Simulation summary

compound; symmetry; case; theory; result
LaGeCl₇; P3̄, No. 147; -; HSEsol; ΔE_f -1.70 eV/atom
CoTcCl₆; R3, No. 146; -; r2SCAN+U+rVV10; magnetic moment per atom 0.00 Bohr magnetons per atom
Au₃Sb; Pm3̄m, No. 221; -; DFT (r2SCAN); magnetic moment per atom 0.00 Bohr magnetons per atom
C₃Cl₆; Cm, No. 8; -; r2SCAN+rVV10; ΔE_f -0.11 eV/atom
CeB12; Fm-3m; -; DFT (r2SCAN); ΔE_f -0.26 eV/atom
titanium oxyfluoride (TiOF₂); I4₁22, No. 98; element: K; r2SCAN+U; "average binding energy of interstitial K 2.89 eV/atom; average potassium insertion voltage 2.89 V; ΔV/V_0 on K insertion 2.9 %; moles of K atoms taken up per mole of host formula units 0.25; ΔE vs. competing phases (K-filled host) 36 meV per atom"
Ca₂NiIrO₆; P2₁/c, No. 14; -; DFT (r2SCAN); ΔE_f -1.95 eV/atom
NpCoP; P-6m2; -; DFT (r2SCAN); V/N 17.2 Å³/atom